With r2SCAN, we obtain for orthorhombic ScIrZn (Cmcm, no. 63) (remark: metallic, and in good metals electrons carry most of the heat) a ratio of bulk modulus to shear modulus of 2.62, a P-wave velocity VP of 4.64 km/s, a transverse elastic wave velocity vt of 2.33 km/s, a mean acoustic wave velocity of 2.62 km/s, a Debye temperature of 305 K and a κph,min of 0.79 W/m-K.

With r2SCAN+rVV10, we obtain for triclinic C₁₂H₁₃NO₅ (P-1, no. 2) a shortest H–N bond length of 1.04 Å, a shortest H–O bond length of 1.05 Å, a shortest C–H bond length of 1.08 Å, a shortest C–O bond length of 1.22 Å and a closest C–C contact distance of 1.38 Å.